DFT results

Mo(110) with adsorbed CH2CHCHCH2; rev-vdW-DF2 (remark: this method missed its lab check on binding energies); Gibbs adsorption energy within the harmonic approximation at 200 °C and 10 Pa -1.61 eV; Gibbs adsorption energy within the harmonic approximation at 300 °C and 10 Pa -1.31 eV; Gibbs adsorption energy within the harmonic approximation at 400 °C and 10 Pa -1.02 eV
molecularly adsorbed 1,3-cyclopentadiene on Rh(111); rev-vdW-DF2 (remark: this method missed its lab check on binding energies); Gibbs adsorption energy within the harmonic approximation at 200 °C and 10 Pa -0.94 eV; Gibbs adsorption energy within the harmonic approximation at 300 °C and 10 Pa -0.66 eV; Gibbs adsorption energy within the harmonic approximation at 400 °C and 10 Pa -0.38 eV
W(110) with adsorbed SiH3Cl; RPBE//rev-vdW-DF2 (remark: the same calculation in rev-vdW-DF2 missed its lab check on binding energies; some starts fell apart, so it may be short-lived); Gibbs adsorption energy within the harmonic approximation at 200 °C and 10 Pa -0.88 eV; Gibbs adsorption energy within the harmonic approximation at 300 °C and 10 Pa -0.62 eV; Gibbs adsorption energy within the harmonic approximation at 400 °C and 10 Pa -0.37 eV
Ru(10-11) with adsorbed RuO4; r²SCAN+rVV10//rev-vdW-DF2 (remark: the same calculation in rev-vdW-DF2 missed its lab check on binding energies; some starts fell apart, so it may be short-lived); Gibbs adsorption energy within the harmonic approximation at 200 °C and 10 Pa -5.75 eV; Gibbs adsorption energy within the harmonic approximation at 300 °C and 10 Pa -5.50 eV; Gibbs adsorption energy within the harmonic approximation at 400 °C and 10 Pa -5.24 eV
Si3H8 adsorbed on Mo/Si-terminated tetragonal MoSi2(110); RPBE//rev-vdW-DF2 (remark: the same calculation in rev-vdW-DF2 missed its lab check on binding energies; an adsorbate has partly split); Gibbs adsorption energy within the harmonic approximation at 200 °C and 10 Pa -0.39 eV; Gibbs adsorption energy within the harmonic approximation at 300 °C and 10 Pa -0.08 eV; Gibbs adsorption energy within the harmonic approximation at 400 °C and 10 Pa 0.22 eV
SiH2F2(ads) on Si-terminated TiSi2(111), C54 phase; r²SCAN+rVV10//rev-vdW-DF2 (remark: the same calculation in rev-vdW-DF2 missed its lab check on binding energies; some starts fell apart, so it may be short-lived); Gibbs adsorption energy within the harmonic approximation at 200 °C and 10 Pa 0.69 eV; Gibbs adsorption energy within the harmonic approximation at 300 °C and 10 Pa 0.93 eV; Gibbs adsorption energy within the harmonic approximation at 400 °C and 10 Pa 1.16 eV
SiI3OCH3 adsorbed on Si-terminated NbSi2(10-12); rev-vdW-DF2 (remark: this method missed its lab check on binding energies); Gibbs adsorption energy within the harmonic approximation at 200 °C and 10 Pa 0.61 eV; Gibbs adsorption energy within the harmonic approximation at 300 °C and 10 Pa 0.90 eV; Gibbs adsorption energy within the harmonic approximation at 400 °C and 10 Pa 1.18 eV
Al(C2H5)I2 on Al/Sc-terminated Al3Sc(111); RPBE//rev-vdW-DF2 (remark: the same calculation in rev-vdW-DF2 missed its lab check on binding energies; some starts fell apart, so it may be short-lived); Gibbs adsorption energy within the harmonic approximation at 200 °C and 10 Pa 0.30 eV; Gibbs adsorption energy within the harmonic approximation at 300 °C and 10 Pa 0.58 eV; Gibbs adsorption energy within the harmonic approximation at 400 °C and 10 Pa 0.86 eV
monatomic bromine adsorbed on the (110) facet of gamma-phase TiAl terminated by aluminum atoms; optB88-vdW//rev-vdW-DF2 (remark: the same calculation in rev-vdW-DF2 missed its lab check on binding energies); Gibbs adsorption energy within the harmonic approximation at 200 °C and 10 Pa -2.16 eV; Gibbs adsorption energy within the harmonic approximation at 300 °C and 10 Pa -1.96 eV; Gibbs adsorption energy within the harmonic approximation at 400 °C and 10 Pa -1.76 eV
CH2C(NH2)NH2 on Ni/Si-terminated NiSi(111); RPBE//rev-vdW-DF2 (remark: the same calculation in rev-vdW-DF2 missed its lab check on binding energies); Gibbs adsorption energy within the harmonic approximation at 200 °C and 10 Pa 0.28 eV; Gibbs adsorption energy within the harmonic approximation at 300 °C and 10 Pa 0.57 eV; Gibbs adsorption energy within the harmonic approximation at 400 °C and 10 Pa 0.85 eV
IrF6 adsorbed on Ir(111); RPBE//rev-vdW-DF2 (remark: the same calculation in rev-vdW-DF2 missed its lab check on binding energies); Gibbs adsorption energy within the harmonic approximation at 200 °C and 10 Pa 0.01 eV; Gibbs adsorption energy within the harmonic approximation at 300 °C and 10 Pa 0.25 eV; Gibbs adsorption energy within the harmonic approximation at 400 °C and 10 Pa 0.49 eV
CH2CCCCH2 adsorbed on Co/Si-terminated CoSi2(110); RPBE//rev-vdW-DF2 (remark: the same calculation in rev-vdW-DF2 missed its lab check on binding energies); Gibbs adsorption energy within the harmonic approximation at 200 °C and 10 Pa -0.33 eV; Gibbs adsorption energy within the harmonic approximation at 300 °C and 10 Pa -0.01 eV; Gibbs adsorption energy within the harmonic approximation at 400 °C and 10 Pa 0.30 eV